First-principles data

Task: estimate the PBEsol on HSE06 geometries result for a complex of an oxygen vacancy defect and aluminum on the zirconium site in monoclinic zirconia (P21/c, no. 14) (charge +2, spin 1/2, on the O site with 3 Zr at a mean 2.09 Å, about C1 symmetry, nucleus: Zr with 7 O at 2.04 to 2.28 Å, 4.73 Å from the atom with the most spin) (remark: the isotropic part lacks core polarization).
Answer: ⁹¹Zr anisotropic hyperfine coupling constant b (A∥ = a + 2b) -1.82 MHz